Calculated properties

Within r2SCAN with HSE06 band edges, interstitial Si in coesite (O2Si) (C2/c) (growth conditions giving the lowest defect formation energy) is found to have an E_f(q = -2, E_F = E_VBM) of 19.18 eV.

Within r2SCAN with HSE06 band edges, a H interstitial in monoclinic Ga6O14Sr5 (P21/c) (growth conditions giving the lowest defect formation energy) is found to have a ΔH_f (E_F = E_VBM + E_g/2) of 0.61 eV.

The (1 0 -1) facet of monoclinic AsSc3Te (P21/m) (Te-terminated, with Sc beneath) was studied in r²SCAN, where its surface formation energy equals 0.75 J m-2.

rhombohedral MoO12Y6 (R-3) was studied in r²SCAN, where its energy above the convex hull equals 0.0 meV atom⁻¹, its cohesive energy E_c equals 6.95 eV per atom and its theoretical density equals 5.33 g/cm3.